Q: What does rev-vdW-DF2 give for the reaction TiBr4* → TiBr3* + Br* on Al-terminated γ-TiAl(110) precovered with 6.6 C2H5 per nm² (1.37 nm² of surface per periodic cell) (remark: this method missed its lab check on clean surfaces' barriers; the barrier may be too high, as the path starts above the reactants' lowest state; the surface itself rearranges; the layer rearranges into a higher form than its reference, and a lower one may exist; may include a further rebuilding of the surface; it binds differently on the clean surface)?
A: The coverage-induced shift of the transition-state energy from its clean-surface value, both relative to the gas phase is 3.49 eV.

Q: What does HSE06 (partly with r2SCAN force constants) + T-matrix and Boltzmann transport give for P on Be's site in wurtzite BeO (P63mc) (charge +1, no free-carrier scattering, 1e20 defects/cm³, averaged over directions) (remark: the same calculation in r2SCAN missed its lab check on dopants that give free carriers; from a small supercell, whose images affect the defect strongly)?
A: The κ_lat at room temperature with the defects modeled as pure mass disorder is 236 W/mK.